Computed values

Formula	Case	Theory	Remark	q_Bader of the reacting F atom at the TS [e]	q_Bader of the reacting H atom at the TS [e]
Pt(111) surface, no adsorbates or surface termination groups	reaction F* + H* → HF (ligand's removal by adsorbed hydrogen; following HF → F* + H*), cell cross-section 1.07 nm² parallel to the surface	r2SCAN+rVV10	its electronic state is in doubt	-0.59	0.30